Simulation summary

O diffusion along the coincidence interface of Ir(111) with Al-terminated α-Al2O3(0001), matched at 3:1 surface cells, rotated by 30°, Al2O3 strained by -1.1% and -1.1% by DFT-PBEsol (remark: the same calculation in r2SCAN missed its lab check; an idealized interface; the cell's two interfaces act on each other across the thin layer) -> Q ∥ [-101] (incl. any defect formation) 1.12 eV, Q ∥ [1-21] (incl. any defect formation) 1.12 eV, activation energy difference relative to bulk diffusion, along the easiest direction -1.53 eV, activation energy in the easiest direction minus the bulk value, plus the segregation energy -3.39 eV
grain-boundary diffusion of Ni along the Σ11 (113)[1-10] symmetric tilt boundary of fcc Rh by RPBE (remark: the same calculation in r2SCAN missed its lab check) -> Q ∥ [1-10] (incl. any defect formation) 2.29 eV, Q ∥ [33-2] (incl. any defect formation) 2.87 eV, activation energy difference relative to bulk diffusion, along the easiest direction -0.90 eV, activation energy in the easiest direction minus the bulk value, plus the segregation energy -0.98 eV
C (space group Fd-3m), Sn–C complex (Sn_C–C_i), charge -2, Cs symmetry, local vibrational mode: the 2nd highest of 6 found about its light atoms by PBEsol at r²SCAN's lattice (remark: the defect has a further local mode, which wasn't calculated) -> harmonic vibrational frequency 1636 cm^-1
hydroxylated monoclinic HfO2(-111), with 2.3 terminal OH and 2.3 bridging OH per nm², reaction O-H* + WCl5 → O-WCl4* + HCl (first ligand exchange), 1.31 nm² cell by transition-state theory on HSE06-D3(BJ)//r²SCAN+rVV10 (remark: r2SCAN+rVV10 missed its lab check on barriers; a higher saddle may lie on the way; other bonds change too) -> log k (base 10, s⁻¹) referenced to the adsorbed state, T = 100 °C -6.2, log k (base 10, s⁻¹) referenced to the adsorbed state, T = 200 °C -2.1, log k (base 10, s⁻¹) referenced to the adsorbed state, T = 300 °C 0.6, log k (base 10, s⁻¹) referenced to the adsorbed state, T = 400 °C 2.5
Ti substituting for Si at the coincidence interface of tetragonal MoSi2(110) with Ti-terminated TiN(111), one solute atom per 0.71 nm², matched at 4:9 surface cells, rotated by 0.1°, TiN strained by 0.9% and 0.6% by DFT-r2SCAN (remark: this method missed its lab check; an idealized interface, with no sites tried inside the TiN; the conductor would break within itself first) -> effect of solute on work of separation, per solute atom, Rice-Wang (positive = cohesion-enhancing, negative = embrittling), TiN-side fracture surface carrying the solute 1.41 eV, change in ideal work of separation per unit area on solute segregation, solute remaining on the TiN surface 0.32 J/m2
4H-SiC, Y incorporated on the Si sublattice (YSi), 4H polytype, quasi-cubic (k) Si site, neutral, 1 unpaired electron, 1e20 defects/cm³ by r²SCAN + T-matrix and Boltzmann transport (remark: this method missed its lab check; leaves out scattering by the defect's spin or reorientation; rough, as its electronic state depends on the k-points) -> average phonon-defect scattering rate at 2 THz 3.3 ns⁻¹, average phonon-defect scattering rate at 3 THz 400 ns⁻¹, average phonon-defect scattering rate at 4 THz 320 ns⁻¹, average phonon-defect scattering rate at 6 THz 77 ns⁻¹, average phonon-defect scattering rate at 8 THz 92 ns⁻¹, average phonon-defect scattering rate at 12 THz 100 ns⁻¹
glassy In2O3, In atom (bonded to 5 O at 2.03 to 2.31 Å), defect-free, quenched sample 6 by LAK on r²SCAN geometries (remark: such values missed their lab check, which had only other elements; a learned potential made the glass; the sign means little, as η is near 1) -> ¹¹⁵In quadrupolar coupling constant C_Q -161 MHz
bare silicon (001) surface with a 2×1 reconstruction, band of the antisymmetric Ge-H stretch of GeH2 bonded to Ge (mixed with the antisymmetric Ge-H stretch of GeH2 bonded to two Ge; one mode per cell) at the reacting site after the step Ge2H6(g) → Ge2H5* + H* (at the two atoms of one dimer (bare Ge and bare Ge)), 2.4 nm² cell by r²SCAN+rVV10 (remark: the product may have lower forms) -> mean bond distance of the stretching bonds 1.531 angstrom, longitudinal Cartesian force constant between the bonded atoms 15.9 eV/Å², proportion of the band due to the named motion 66 %
product complex of the gas-phase abstraction Ni(tmeda)Cl2 + F → Ni(CH3N(CH2)CH2CH2N(CH3)CH3)Cl2 + HF, doublet; tmeda: tetramethylethylenediamine by ωB97M-V//ωB97X-D3(BJ) (remark: not checked against measurements; spin-contaminated) -> relative enthalpy ΔH at 298 K (isolated reactants taken as zero) -253.2 kJ/mol
Rh substituting for W in amorphous WN, mean over sites by PBEsol on r²SCAN geometries (remark: not checked against measurements; a learned potential made the glass; some hops differ from the host atom's; only 2 sites gave a value; sites were chosen for an easy hop of the host's atom) -> solute–vacancy binding energy for an adjacent W vacancy (positive = attraction) -0.14 eV
adsorbate-free ZrN(100), ordered monolayer of the phosphonic acid C18H39O3P (R-PO(OH)2 → RPO3H* + ½ H2, R = octadecyl) by optB88-vdW on rev-vdW-DF2 geometries (remark: this kind of calculation missed its lab check) -> most favourable monolayer density in terms of energy per molecule (of 3.18, 3.82 and 4.77) 3.82 molecules/nm²
rutile GeO2 (space group P42/mnm), Ag on Ge's site, net spin 0 μB at charge +1 and 1 μB at charge 0, in a metastable form at charge +1 by r²SCAN + one-dimensional multiphonon theory with HSE06 coupling (remark: from an extrapolated curve; other routes probably dominate; such values missed their lab check badly, and real capture can be far faster) -> electron capture cross-section σ_n at room temperature via direct multiphonon emission, defect charge q = +1 before capture 2.7e-20 cm²